## Be5Pd (F-43m, no. 216)
DFT-r2SCAN results
pressure shift rate of the highest-frequency vibrational mode: 7.2 cm-1/GPa
Grüneisen parameter of the highest-frequency mode: 1.25
lowest mode Grüneisen constant from 50 cm-1 upwards: 1.1
elastic bulk modulus: 152 GPa

## Cs3F9Ga2 (P6_3/mmc, no. 194)
DFT-r2SCAN results
pressure shift rate of the highest-frequency vibrational mode: 6.9 cm-1/GPa
Grüneisen parameter of the highest-frequency mode: 0.29
lowest mode Grüneisen constant from 50 cm-1 upwards: -0.19
elastic bulk modulus: 25 GPa